We ran SOGGA11 on MnAuCsTe2 (Cmme) (up-up-down spin configuration) and found that its net spin moment is 0.33 μB/atom.

We ran DFT-LDA on NiVBaP2 (I-4m2) (biaxially strained by +2% in the (001) plane) and found that its net spin moment is 0.16 μB/atom.